First-principles data

B2 C1 Pd2 Y1 (space group I4/mmm, No. 139)
functional: anisotropic Eliashberg theory in PBEsol
critical temperature within the anisotropic Migdal–Eliashberg formalism: 22.1 K
observed: superconducting temperature 23 K